| crystal | space group | theory | result |
|---|---|---|---|
| tetragonal ErTiGe | P4/nmm, No. 129 | r²SCAN | field gradient Vzz (Ti) -0.37 ×10²¹ V/m²; field gradient's asymmetry (Ti) 0.00; quadrupole coupling size (Ti) 2.23 MHz; highest NQR line (Ti) 0.478 MHz; field gradient Vzz (Ge) 1.34 ×10²¹ V/m²; field gradient's asymmetry (Ge) 0.00 |
| Sn6TeSe5 | C2/m | r2SCAN+rVV10 | states at the Fermi level per eV per atom of its element (Sn 5s) 0.00; states at the Fermi level per eV per atom of its element (Sn 5p) 0.002; states at the Fermi level per eV per atom of its element (Te 5s) 0.001; states at the Fermi level per eV per atom of its element (Te 5p) 0.001; states at the Fermi level per eV per atom of its element (Se 4p) 0.001 |
| orthorhombic MoCrNiIr | Pmmm, No. 47 | r²SCAN | colour CIELAB (L*) 85; colour CIELAB (a*) 0.00; colour CIELAB (b*) -1; colour CIELAB (C*) 1 |
| eta-carbide W4Fe2C | - | r²SCAN | nearest neighbours (W–C) 2.14 Å; nearest neighbours (W–Fe) 2.46 Å |
| TaNiIr | Cmcm | r²SCAN | permittivity at 633 nm (ε1) 3.3; permittivity at 633 nm (ε2) 21 |
| orthorhombic Ba2MnTeSe2 | Pnma, No. 62 | r2SCAN+rVV10 | field gradient Vzz (Mn) -1.85 ×10²¹ V/m²; field gradient's asymmetry (Mn) 0.18; quadrupole coupling size (Mn) 14.8 MHz; highest NQR line (Mn) 4.40 MHz; field gradient Vzz (Te) -12.9 ×10²¹ V/m²; field gradient's asymmetry (Te) 0.71 |
| tetragonal NbW2Ir3 | P4/mmm, No. 123 | r²SCAN | electrons per atom (filled shells, Nb 4d) 4.2; band centre from the Fermi level (filled shells, Nb 4d) -2.54 eV; electrons per atom (filled shells, W 5d) 4.9; band centre from the Fermi level (filled shells, W 5d) -3.25 eV; electrons per atom (filled shells, Ir 5d) 7.8; band centre from the Fermi level (filled shells, Ir 5d) -3.49 eV |
| CsK2AgO2 | I4/mmm | r2SCAN+rVV10 | quadrupole coupling size (K) 10.3 MHz; highest NQR line (K) 5.15 MHz; field gradient Vzz (Ag) -27.1 ×10²¹ V/m²; field gradient's asymmetry (Ag) 0.00; field gradient Vzz (O) 8.91 ×10²¹ V/m²; field gradient's asymmetry (O) 0.00 |
| tetragonal CaLaPd5Ge2 | P4/mmm, No. 123 | r²SCAN | calculated band gap 0.0 eV |
| cubic CaY6Se8 | Fm-3m, No. 225 | r2SCAN+rVV10 | reflectance (450 nm) 11 %; reflectance (550 nm) 5 %; reflectance (633 nm) 17 %; reflectance (650 nm) 24 % |
| GdY2Pd3In3 | Amm2 | r²SCAN | magnetisation 0.45 T; spin polarisation at Fermi level -5 % |
| monoclinic CaAlTaO5 | P2_1/c, No. 14 | r²SCAN | mean electron mass 1.20 m_e |